Computed values

Q: What does r2SCAN meta-GGA give for Cu diffusion along the Σ13 (510)[001] symmetric tilt grain boundary in fcc Al (remark: this method missed its lab check; may depend on the cell's width)?
A: The E<sub>m</sub>^[1-50] (Cu interstitial/interstitialcy) is 1.58 eV.